Calculated properties

B3PW91 gives MgBe3S3Se [Pmm2] (on the lattice of CdBe3S3Se) a calculated minimum direct band gap of 4.325 eV.
OFR2 gives Cr2CN [Ama2] an electronic density of states near the Fermi level (within about 0.4 eV) of 0.525 states/eV per atom and an energy relative to the ordered P-6m2 structure of 7.006 meV/atom.